Simulation summary

zircon (ZrSiO$_{4}$), point defect $\mathrm{K_{Si}}$ / r2SCAN meta-GGA / potassium Bader net charge at a total defect charge of +2: 0.80 e / potassium Bader net charge at a total defect charge of +1: 0.80 e / potassium Bader net charge at a total defect charge of 0: 0.80 e / potassium Bader net charge at a total defect charge of -1: 0.80 e / potassium Bader net charge at a total defect charge of -3: 0.77 e